Computed values

r2SCAN with HSE06 band edges run on Ag2SiO3 (silver metasilicate) (P2_12_12_1), Si-site As, chemical potentials set by the host's decomposition products finished: formation energy with Fermi level in mid gap = 0.93 eV
r2SCAN with HSE06 band edges run on SmOF (samarium oxyfluoride) (R-3m), Sm-site Hf, at the chemical potential limit most favorable to the defect finished: formation energy with Fermi level in mid gap = -0.66 eV
r2SCAN with HSE06 band edges run on BaWO4 (P21/c), Ta on W's site, site 4e at 0.01 0.16 0.42, in the growth that favours it most (remark: further charges may be stable) finished: formation energy with Fermi level in mid gap = 0.47 eV
r2SCAN with HSE06 band edges run on ScNbO4 (Pnc2), Mg on Sc's site, in the growth that favours it most finished: formation energy with Fermi level in mid gap = 0.41 eV
r2SCAN with HSE06 band edges run on In1 P1 S4 (I-4), In-site Mn, at the chemical potential limit most favorable to the defect finished: formation energy with Fermi level in mid gap = 0.24 eV
r2SCAN+rVV10 with HSE06 band edges run on MgHg3Te4 (P-43m), interstitial Hg, in the growth that favours it most (remark: further charges may be stable) finished: formation energy with Fermi level in mid gap = 0.47 eV
r2SCAN with HSE06 band edges run on Ca4 O9 Ta2 (P2_1/c), Ta-site W, 4e site at (0.33, 0.51, 0.16), most favorable growth conditions for the defect (remark: further charges may be stable) finished: formation energy with Fermi level in mid gap = -0.67 eV
r2SCAN with HSE06 band edges run on Mo2 N7 Sr5 (P-1), N-site O, 2i site, fractional coordinates 0.47, 0.35, 0.42, growth regime where this defect forms most readily (remark: further charges may be stable) finished: formation energy with Fermi level in mid gap = 0.69 eV
r2SCAN with HSE06 band edges run on O16 Sn7 Ti1 (Immm), Ti-site Nb, at the chemical potential limit most favorable to the defect (remark: further charges may be stable) finished: formation energy with Fermi level in mid gap = -1.21 eV
r2SCAN with HSE06 band edges run on La2 S5 Sn1 (Pbam), Sn-site Mn, at the chemical potential limit most favorable to the defect (remark: further charges may be stable) finished: formation energy with Fermi level in mid gap = 0.94 eV
r2SCAN with HSE06 band edges run on Pr2(HPO3)3·H2O (P2_1/c), Pr-site Ca, position 4e, fractional coordinates 0.09, 0.21, 0.46, with the crystal's decomposition phases as atomic reservoirs (remark: further charges may be stable) finished: formation energy with Fermi level in mid gap = 0.38 eV
r2SCAN with HSE06 band edges run on CuAu-ordered Ga0.5Al0.5As (P-4m2), Al interstitial, at the chemical potential limit most favorable to the defect (remark: further charges may be stable) finished: formation energy with Fermi level in mid gap = 2.50 eV
r2SCAN with HSE06 band edges run on Li3NbO4 (lithium orthoniobate) (P2/c), Li-on-Nb antisite defect, at the chemical potential limit most favorable to the defect finished: formation energy with Fermi level in mid gap = 2.71 eV
r2SCAN with HSE06 band edges run on enstatite (magnesium metasilicate), Si-on-Mg antisite defect, 8c position, (x, y, z) = (0.14, 0.12, 0.15), growth chemical potentials minimizing the defect's E_form (remark: further charges may be stable) finished: formation energy with Fermi level in mid gap = 0.99 eV
r2SCAN with HSE06 band edges run on Mo1 O7 Te1 Zn2 (P2_1), Zn-site Al, 2a site (0.02, 0, 0.26), most favorable growth conditions for the defect finished: formation energy with Fermi level in mid gap = 0.19 eV
r2SCAN with HSE06 band edges run on BaSnF6 (barium hexafluorostannate) (R-3), Sn-site Sb, at the chemical potential limit most favorable to the defect finished: formation energy with Fermi level in mid gap = -0.84 eV
r2SCAN with HSE06 band edges run on Ba2AlNbO6 (Fm-3m), F on O's site, in the growth that favours it most (remark: further charges may be stable) finished: formation energy with Fermi level in mid gap = -0.39 eV
r2SCAN with HSE06 band edges run on Mg4 N4 Zr1 (P-1), N-site O, 2i site, fractional coordinates 0.35, 0.34, 0.49, growth regime where this defect forms most readily (remark: further charges may be stable) finished: formation energy with Fermi level in mid gap = -0.57 eV
r2SCAN with HSE06 band edges run on SrSc2O4 (strontium scandate) (Pnma), Sc-site Mg, 4c position, (x, y, z) = (0.07, 0.25, 0.39), growth chemical potentials minimizing the defect's E_form finished: formation energy with Fermi level in mid gap = -0.09 eV
r2SCAN with HSE06 band edges run on Ti2O(PO4)2 (P-1), O vacancy, site 2i at 0.13 0.78 0.98, in the growth that favours it most finished: formation energy with Fermi level in mid gap = 0.19 eV
r2SCAN with HSE06 band edges run on Lu2WO6 (P212121), Nb on W's site, in the growth that favours it most finished: formation energy with Fermi level in mid gap = 0.76 eV
r2SCAN with HSE06 band edges run on O6 Sb2 W1 (P-1), O-site Cl, 2i site, fractional coordinates 0.31, 0.12, 0.44, growth regime where this defect forms most readily (remark: further charges may be stable) finished: formation energy with Fermi level in mid gap = 0.36 eV
r2SCAN with HSE06 band edges run on rhombohedral BTO, interstitial Cr, at the chemical potential limit most favorable to the defect (remark: further charges may be stable) finished: formation energy with Fermi level in mid gap = 1.16 eV
r2SCAN with HSE06 band edges run on Ba3 N8 O6 P6 (P-3), Ba-site Mn, site 2d, (x, y, z) = (1/3, 2/3, 0.11), μ_i set by the compound's decomposition phases (remark: further charges may be stable) finished: formation energy with Fermi level in mid gap = 3.48 eV
r2SCAN with HSE06 band edges run on BiVO4 (Pbcn), Sn on Bi's site, in the growth that favours it most finished: formation energy with Fermi level in mid gap = 0.99 eV
r2SCAN+rVV10 with HSE06 band edges run on La4 N2 Se3 (C2/c), vacancy on the Se sublattice, 4e site at (0, 0.4, 0.25), most favorable growth conditions for the defect (remark: further charges may be stable) finished: formation energy with Fermi level in mid gap = -0.79 eV
r2SCAN with HSE06 band edges run on open-framework silicon (Si24), substitutional As atom, 8f (0, 0.24, 0.05), growth conditions giving the lowest defect formation energy (remark: further charges may be stable) finished: formation energy with Fermi level in mid gap = 0.59 eV
r2SCAN with HSE06 band edges run on 2H delafossite cuprous aluminate, Cu-on-Al antisite defect, at the chemical potential limit most favorable to the defect finished: formation energy with Fermi level in mid gap = 0.14 eV
r2SCAN with HSE06 band edges run on Ba2 F1 O3 Sc1 (I4mm), Ba-site La, 2a site (0, 0, 0.28), most favorable growth conditions for the defect (remark: further charges may be stable) finished: formation energy with Fermi level in mid gap = -0.67 eV
r2SCAN with HSE06 band edges run on LiBa2ReN4 (P21/m), Re vacancy, in the growth that favours it most finished: formation energy with Fermi level in mid gap = 2.37 eV
r2SCAN with HSE06 band edges run on Ba2 O6 Pt1 Zr1 (Fm-3m), Ba-on-Pt antisite defect, at the chemical potential limit most favorable to the defect (remark: further charges may be stable) finished: formation energy with Fermi level in mid gap = 4.47 eV
r2SCAN+rVV10 with HSE06 band edges run on Ag1 In3 P2 Te2 (P-4m2), In-site Ni, 1d (0, 0, 0.5), growth limit minimizing the defect's ΔH_f (remark: further charges may be stable) finished: formation energy with Fermi level in mid gap = 1.70 eV